DFT results

DFT (r2SCAN) run on Cu (Fm3̄m, #225), B-C pair (interstitial B and interstitial C), 108-site supercell, 2.87 Å apart, sharing 2 host neighbours, B beside 6 Cu, C beside 6 Cu finished: excess relaxation volume of the pair over the two separated defects combined = 0.2 Å³, greatest distance moved by a host atom = 0.27 Å, q_Bader(B) = -0.24 e, closest B-Cu contact = 1.90 Å, q_Bader(C) = -0.92 e, closest C-Cu contact = 1.88 Å